Computed values

| formula | symmetry | system | lab value | theory | remark | result |
|---|---|---|---|---|---|---|
| TiSnBa$_{2}$O$_{6}$ | Fm$\bar{3}$m, No. 225 | - | - | PBEsol | - | relative permittivity ε$_{r}$ (electronic contribution, averaged over directions) 5.313; polarization-averaged long-wavelength refractive index 2.305; Δn (n$_{e}$ − n$_{o}$) 0.000 |
| ordered Y$_{2}$Si$_{0.5}$Ge$_{0.5}$S | I$\bar{4}$m2, No. 119 | (100)-oriented surface, 8.5 Å thick film | - | HSE06 | doubtful: it includes the strain energy of another functional's geometry | surface energy σ 0.77 J m-2 |
| HoRu2Si2 | I4/mmm, tetragonal | - | ordered moment 9.25 μB (for Ho) | PBEsol+SOC | - | density of states N(E) averaged over approximately E$_{F}$ ± 0.2 eV 1.148 states/eV per atom; max. atomic spin moment m$_{s}$ 3.504 μ_B; highest atom-resolved orbital moment m$_{L}$ in absolute value 3.612 μ_B |
| Li4UO5 | I4/m | P substituting for O (next to 5 Li and 1 U), 1 in 20 | - | HSE06 | - | calculated E$_{gap}$ (HOMO-LUMO) 1.522 eV; total spin magnetic moment of the cell 1 μ_B; max. atomic spin moment m$_{s}$ 0.360 μ_B |
| In$_{2}$Sc$_{6}$N | Fm$\bar{3}$m, No. 225 | (111)-oriented surface, 20.6 Å thick film | - | r2SCAN+SOC | - | work function Φ 3.91 eV |
| Cu$_{3}$IrMg$_{2}$ | R$\bar{3}$m, No. 166 | B$_{i}^{×}$, relative to the pure elements, supercell of 24 atoms | - | r2SCAN | - | defect formation enthalpy ΔH$_{f}$ 0.95 eV |
| Ti8Si2C3N | Cm | - | - | r2SCAN | - | ΔE$_{f}$ -1.06 eV/atom |
| FeTaTi$_{2}$ | P4/mmm, No. 123 | C$_{i}^{×}$, calculated in a cell of 32 atoms | - | HSE12s | - | density of states N(E) averaged over approximately E$_{F}$ ± 0.4 eV 0.486 states/eV per atom |
| Zr2Pd3NiAl2 | P3m1 | (11-20) surface, 8.4 Å film | - | HISS | doubtful: it includes the strain energy of another functional's geometry | surface energy σ 1.94 J m-2 |
| β-TiAl$_{2}$O$_{5}$ | Cmcm, No. 63 | P$_{Al}$, sublattice concentration 1/12 | - | BEEF-vdW | - | calculated widest gap in the density of states around E$_{F}$ 1.652 eV; calculated E$_{gap}$ (HOMO-LUMO) 1.437 eV |
| AgAuMgBa | R3m, No. 160 | Mg$_{Au}^{×}$, relative to the pure elements, supercell of 32 atoms | - | rMS-RPBEl | doubtful: it includes the strain energy of another functional's geometry | defect formation enthalpy ΔH$_{f}$ 1.56 eV |
| Au$_{3}$LaSr | Cmcm, No. 63 | - | - | vdW-DF3-opt1 | - | calculated energy gap 0.00 eV |
| Yb2Pd3Ir | R-3m | - | - | r2SCAN-L | - | ΔE$_{f}$ -0.79 eV/atom |
| FrAsSe$_{3}$ | P2$_{1}$, No. 4 | (100)-oriented surface, 19.8 Å thick film | - | r2SCAN | - | VBM depth below vacuum 4.05 eV |
| CaF2-type CoSi$_{2}$ | - | As$_{Co}$, sublattice concentration 1/8 | - | r2SCAN+rVV10 | - | density of states N(E) averaged over approximately E$_{F}$ ± 0.4 eV 0.207 states/eV per atom |
| LiNbO2 | P63/mmc | Pt substituting for Nb, 1 in 8 | - | r2SCAN+D3(BJ)-ATM | - | ΔE$_{sub}$ 6.78 eV |
| SrCaTi2N4 | P4mm | P substituting for N (site 3 of 3), 1 in 16 | - | TPSSh | - | calculated widest gap in the density of states around E$_{F}$ 1.554 eV; calculated E$_{gap}$ (HOMO-LUMO) 1.554 eV |
| ordered Zr$_{3}$NiSi$_{2.5}$Ge$_{0.5}$ | P1, No. 1 | far configuration | - | r2SCAN | - | cell length a 5.305 Å; b-axis length 7.610 Å; c 12.37 Å; minimum Ge–Ge separation 4.351 Å |
| AlGa$_{2}$Pd$_{2}$ | - | (10$\bar{1}$0) thin film, thickness t ≈ 11 Å (ordered-cell indices), Tl substitution at the outermost Ga sites | - | HSE06 | - | density of states N(E) averaged over approximately E$_{F}$ ± 0.2 eV 0.317 states/eV per atom |
| IrTi$_{6}$Ge$_{2}$ | P$\bar{6}$2m, No. 189 | - | - | PBEsol | - | density of states N(E) averaged over approximately E$_{F}$ ± 0.4 eV 1.012 states/eV per atom |
| ordered Si$_{0.5}$Ge$_{0.5}$S$_{2}$ | P2$_{1}$, No. 4 | - | - | HSE06+D3(BJ) | doubtful: it includes the strain energy of another functional's geometry | ΔE$_{f}$ -0.66 eV/atom |
| Sn$_{2}$Ca | - | (10$\bar{1}$0) thin film, approx. thickness 12 Å, Ga instead of the outermost Sn | - | LDA | - | calculated energy gap 0.00 eV |
| HgPo | P3$_{1}$21, No. 152 | - | - | PET-MAD-S 1.6 (machine-learned potential) | - | K$_{0}$ 16 GPa |
| Ga$_{2}$Rh$_{4}$La$_{3}$ | C2/m, No. 12 | - | - | PBEsol | - | wavenumber of the lowest-lying optical phonon at the Brillouin zone centre (negative if imaginary) 55.38 cm⁻¹ |
| Ca$_{3}$STe$_{2}$ | P6$_{3}$/mmc, No. 194 | Te$_{S}^{×}$, relative to the pure elements, supercell of 36 atoms | - | r2SCAN+D3(BJ)+SOC | doubtful: it includes the strain energy of another functional's geometry | defect formation enthalpy ΔH$_{f}$ 0.80 eV |
| SnAg$_{3}$Se$_{4}$ | Fmm2, No. 42 | - | - | HSE06 | - | density of states N(E) averaged over approximately E$_{F}$ ± 0.4 eV 0.493 states/eV per atom |
| PbCsIBr$_{2}$ | Cmc2$_{1}$, No. 36 | - | - | PBEsol | - | speed of sound (shear waves, polycrystal) 1.106 km s⁻¹; θ$_{D}$ from the mean sound velocity 108.0 K |
| ordered Sn$_{0.5}$Ge$_{0.5}$S$_{0.5}$Se$_{0.5}$ | P2$_{1}$/m, No. 11 | - | - | LDA | doubtful: it includes the strain energy of another functional's geometry | ΔE$_{f}$ -0.37 eV/atom |
| HgZn$_{5}$Te$_{6}$ | P31m, No. 157 | - | - | r2SCAN | - | D$_{calc}$ 6.045 g/cm3; mean nearest-neighbour distance 2.659 Å; cell length a 7.556 Å; c 7.184 Å; mean bond length at the Zn site for 4-fold coordination 2.652 Å; mean bond length at the Hg site for 4-fold coordination 2.828 Å |
| Nb$_{15}$Ti | Pm$\bar{3}$m, No. 221 | - | - | r2SCAN+SOC | - | density of states N(E) averaged over approximately E$_{F}$ ± 0.4 eV 1.418 states/eV per atom |
| RaI$_{4}$ | P$\bar{1}$, No. 2 | - | - | PBEsol | - | wavenumber of the lowest-lying optical phonon at the Brillouin zone centre (negative if imaginary) 23.39 cm⁻¹ |
| PoSe3 | Im-3m | (001) surface, 17.6 Å film | - | HSE12s | - | density of states N(E) averaged over approximately E$_{F}$ ± 0.2 eV 0.481 states/eV per atom |